{"compound": "ZnInGaO₄ (IGZO)", "space_group": "R3m", "system": "Nᵢ", "method": "HSE06 hybrid DFT", "remark": "a lower state may be missing; a further charge may be stable; this method missed its lab check", "highest stable charge [e]": 3, "lowest stable charge [e]": 0.00}